Sr3LaMn2W2O12 [P1, #1] / r²SCAN+U / upper limit of the phonon spectrum: 797 cm-1 / DOS-weighted average phonon frequency ωav: 303 cm-1 / Debye temperature θD from the average phonon frequency: 582 K / largest gap in the phonon spectrum: 44 cm-1 / ZPE: 56.4 meV per atom / heat capacity per unit mass at constant volume and 298 K: 0.379 J/g·K
GaAlSeS [P3m1, #156] / r²SCAN and r²SCAN+rVV10 (remark: signs depend on the cell's orientation) / Pockels coefficient r33: -1.57 pm/V / Pockels coefficient r22: -1.08 pm/V / Pockels coefficient r51: 0.59 pm/V / Pockels coefficient r13: 0.45 pm/V
BiSbS3 [C2/m, #12] / r²SCAN+rVV10 and r²SCAN / frequency of the strongest IR mode: 223 cm-1 / infrared intensity IIR of the strongest IR-active phonon: 1058 km/mol / total intensity of the IR-active modes: 3783 km/mol / max. polar LO freq.: 324 cm-1
calcium lanthanum silver sulfide (Ca2LaAgS4) [P2/m, #10] / r²SCAN (remark: has imaginary modes; without LO-TO splitting) / maximum zone-center phonon frequency (no LO-TO splitting): 294 cm-1
pyrochlore Hg2Ni2OF6 / r²SCAN+U / formation energy per atom: -1.84 eV atom⁻¹
lanthanum molybdenum oxide (La6MoO12) [R-3, #148] / r²SCAN / rate of change of band-gap energy with temperature at 300 K: -0.91 meV/K / zero-point renormalization of the band gap: -881 meV / band gap renormalization at 300 K: -1060 meV / Eg(300 K) − Eg(0 K): -179 meV / average electronic permittivity εel: 4.60
lutetium titanium oxide (LuTiO3) [Pnma, #62] / r²SCAN+U / upper limit of the phonon spectrum: 689 cm-1 / maximum longitudinal phonon frequency at the Gamma point: 689 cm-1 / DOS-weighted average phonon frequency ωav: 335 cm-1 / Debye temperature θD from the average phonon frequency: 642 K / largest gap in the phonon spectrum: 43 cm-1 / ZPE: 62.3 meV per atom
HfTi2Ni2Pd2As4 [Pm, #6] / HSE06 + spin-orbit coupling / thermoelectric power of the undoped crystal at 300 K: -14 μV K⁻¹ / thermoelectric power of the undoped crystal at 600 K: -10 μV K⁻¹ / thermoelectric power of the undoped crystal at 900 K: -2 μV K⁻¹